Calculated properties

Task: estimate the DFT-HSE06 result for Bi3InTe6 [R3m].
Answer: computed bandgap 0.49 eV

Task: estimate the DFT-r2SCAN result for the (013) facet of TiRhAs [Pnma].
Answer: surface energy per unit area 1.72 J m⁻²

Task: estimate the DFT-HSE06 result for ordered Cd0.5Zn0.5Se [P-4m2].
Answer: volume 25.9 A^3/atom

Q: What does DFT-r2SCAN give for CuNbO3F [P-1]?
A: The largest atomic magnetic moment is 0.69 μB, the volume magnetization μ0M is 0.00 T and the energy by which FM order is favored over the best competing order is -3 meV per magnetic atom.

Task: estimate the the study of doping limits (r2SCAN, against HSE06's band edges) result for Sr2La2O5 [Cmcm].
Answer: p-type pinning level E_pin − E_VBM 1.56 eV and CBM energy minus n-type Fermi-level pinning energy 0.17 eV

Q: What does DFT-r2SCAN give for Sc2AuZn16 [R3m]?
A: The net magnetic moment μ is 0.00 μ_B/atom.

Task: estimate the r2SCAN+rVV10 result for the (111) facet of KCaBr3 [Pnma].
Answer: surface energy per unit area 0.37 J m⁻²

Task: estimate the DFT-r2SCAN result for a dilute Ag impurity in monoclinic Nb6C5.
Answer: E_sol(Ag) 3.15 eV, enthalpy of solution of Ag at saturation 3.15 eV and relaxation volume of the Ag solute 3.9 Å³